Simulation summary

Pca2₁ HfO2 with 12.5% La on cation sites, compensated by vacancies on 3.12% of O sites, (001) film under -2% biaxial strain, one quasirandom Hf28La4O62 supercell, lowest of the unconstrained polarization-reversal paths found, 32 f.u. reversed by HSE06 on r2SCAN+rVV10 geometries (remark: the polar phase is strongly distorted) → theoretical band gap Eg (at the transition state) 5.37 eV
layered hexagonal (held flat) AlN with Sr on 8.33% of the cation sites and Si on 8.33% of the cation sites, stress-free, one quasi-random Al40Sr4Si4N48 cell by LDA (remark: the same calculation in HSE06 missed its lab check) → theoretical band gap Eg (counting any defect levels) 2.80 eV